DFT results

## gaseous tetrakis(dimethylamido)zirconium (Zr(NMe2)4), Zr atom (bonded to 4 N), free molecule
r²SCAN+rVV10 results
internuclear distance of the zirconium-nitrogen bond: 2.06 Å

## α-cristobalite SiO₂(101) surface with 4.9 single silanol groups per nm², Zr atom (in C7H11NZr; bonded to N and 5 C, and to 2 O of the surface) of the adsorbed product of the step O-Zr(C5H5)(NMe2)2* + H → O-Zr(C5H5)(NMe2)* + HNMe2 (earlier: ZrCp(NMe2)3 binds at O-H and loses NMe2 as HNMe2), surface concentration Γ = 0.61 nm⁻²
r²SCAN+rVV10 results
remark: the product may have lower forms
internuclear distance of the zirconium-nitrogen bond: 2.17 Å
shortest Zr–C bond: 2.40 Å
largest bond length d(Zr–C): 2.56 Å
smallest r(Zr–O) to a substrate atom: 2.01 Å
d_max(Zr–O) to the surface: 2.41 Å
z − z(top heavy atom of the adsorbate-free surface): 1.2 Å